Computed values

Cr at the Σ17 (530)[001] symmetric tilt boundary in bcc Mo, 1 solute atom per 0.87 nm²
functional: RPBE
remark: the same calculation in r2SCAN missed its lab check
minimum segregation energy over all sites, relative to a substitutional site in bulk Mo (negative if bound): -0.37 eV